First-principles data

LiIr intermetallic (P-6m2) by LDA → density of states within about 0.2 eV of the Fermi energy 0.606 states/eV per atom
In2GaSeS3 (P3m1) by LDA → density of states within about 0.2 eV of the Fermi energy 0.421 states/eV per atom
TaNb2N3 (tantalum niobium nitride) (Cm) by r2SCAN (remark: doubtful) → density of states within about 0.2 eV of the Fermi energy 0.058 states/eV per atom
IrPt intermetallic, slab cut parallel to the (010) plane, about 8 Å thick, with Ag for the outermost Ir by PBE → density of states within about 0.2 eV of the Fermi energy 1.083 states/eV per atom
PdNi (R-3m), (10-10) surface, 3.8 Å film by PBEsol → density of states within about 0.2 eV of the Fermi energy 1.768 states/eV per atom, near-EF spin polarization -72.59 %, maximum local spin moment 0.951 μB
La2Sb (lanthanum antimonide) (I4/mmm), (100) slab, 4.7 Å film by PBE → density of states within about 0.2 eV of the Fermi energy 1.922 states/eV per atom
antifluorite Ir2P by r2SCAN+rVV10 → density of states within about 0.2 eV of the Fermi energy 0.273 states/eV per atom, avg. Fermi velocity vF 10.83 10⁵ m/s
Cu4Zn intermetallic (I4/m), (110) slab, 8.2 Å film by PBEsol → density of states within about 0.2 eV of the Fermi energy 0.325 states/eV per atom
Pd3Li intermetallic (Pm-3m), (111) slab, 9.0 Å film by r2SCAN → density of states within about 0.2 eV of the Fermi energy 1.083 states/eV per atom
Nb2WMoS8 (Cm), sheet, 2 layers by optB88-vdW → density of states within about 0.2 eV of the Fermi energy 0.486 states/eV per atom
VAl intermetallic (P4/mmm), (110) slab, 11.3 Å film by PBEsol → density of states within about 0.2 eV of the Fermi energy 0.721 states/eV per atom
purple plague (AuAl2), (110) slab, 10.7 Å film by PBEsol (remark: doubtful) → density of states within about 0.2 eV of the Fermi energy 0.344 states/eV per atom
Zr2PdZn, (110) film, about 10 Å thick, with Au for the outermost Pd by PBE → density of states within about 0.2 eV of the Fermi energy 1.082 states/eV per atom
ZrTiC2 (zirconium titanium carbide) (R-3m), (11-20) slab, 9.6 Å film by r2SCAN → density of states within about 0.2 eV of the Fermi energy 0.258 states/eV per atom
WCoAl intermetallic (P3112), (0001) slab, 4.3 Å film by r2SCAN → density of states within about 0.2 eV of the Fermi energy 0.604 states/eV per atom
Fe (Fm-3m), (111) surface, 3.9 Å film by PBE (remark: doubtful) → density of states within about 0.2 eV of the Fermi energy 1.947 states/eV per atom